Calculated properties

* Ir3Pd5 (Cmmm): PET-MAD-S 1.6 (machine-learned potential) formation energy per atom 0.17 eV atom⁻¹
* Fe6InGaB (P-6), ferromagnetic configuration: AM05 total magnetic moment per atom 1.53 μB per atom
* CaWO4 (I41/a), +3% uniaxial strain along [001]: vdW-DF3-opt1 computed minimum vertical band gap 4.076 eV
* LaCdPSe (R-3m): r²SCAN formation energy per atom -1.27 eV atom⁻¹
* ramsdellite-type TiO2: HSE computed band gap Eg 4.13 eV [experiment: TiO2 (phase not stated): band gap 3.2 eV (pure)]
* Sc2GeI2 (R-3m), at the lattice parameters of Sc2GeAt2: r2SCAN+D3(BJ) computed minimum vertical band gap 0.958 eV
* Sr4ZnCdSi4O2S12 (P-4): r2SCAN+rVV10 formation energy per atom -1.77 eV atom⁻¹
* Ir2Ni4Ga2C (P4/mmm): r²SCAN formation energy per atom -0.20 eV atom⁻¹
* TaMoAsP (Imm2), +0.75% uniaxial strain along [100]: GGA-PBEsol volume 15.7 Å³/atom
* C10H6Tl2F4N4 (C2/m): HSE06+D3(BJ) computed band gap Eg 2.96 eV
* SnGe4Se4Te (R3m): optPBE-vdW volume 26.3 Å³/atom
* Na2MgSiS4 (I-42m), at the lattice parameters of Na2MgGeS4: DSH computed band gap Eg 4.88 eV
* Ni7Ga (I4/mmm): GGA-PBEsol (remark: without LO-TO splitting) highest-frequency Γ mode without LO–TO splitting 300 cm^-1
* YSO (P1): LDA electron effective mass 0.89 m_e
* BaPt2As (I-42d): HSE volume 27.7 Å³/atom
* Ti5Ir (C2/m): r²SCAN formation energy per atom -0.38 eV atom⁻¹